Simulation summary

Formula & Space group & System & Functional & Remark & Result \\
\hline
yttrium aluminum nitride (YAl3N4) & Cm & Mn replacing Y, ordered phase of the alloy & r2SCAN with HSE06 band edges & less sure for a partly filled d or f shell; the host's gap may be too narrow; this method missed its lab check & (+/2+) thermodynamic transition level above the valence band edge 1.08 eV; (+/2+) thermodynamic transition level below the conduction band edge 2.63 eV; (0/+) thermodynamic transition level above the valence band edge 1.77 eV; (0/+) thermodynamic transition level below the conduction band edge 1.94 eV; (-/0) thermodynamic transition level above the valence band edge 2.42 eV; (-/0) thermodynamic transition level below the conduction band edge 1.29 eV \\
rutile GeO2 & P42/mnm & N on O's site next to interstitial H, in its lowest form at each charge & DFT-r2SCAN & one charge would lose its carrier to a band; not checked against measurements & (0/+) thermodynamic transition level above the valence band edge -0.44 eV; dε(+1/0)/dP, referenced to the VBM -10 meV/GPa; pressure dependence of the (+1/0) level depth below E$_{C}$, d(E$_{C}$ − E$_{T}$)/dP 62 meV/GPa \\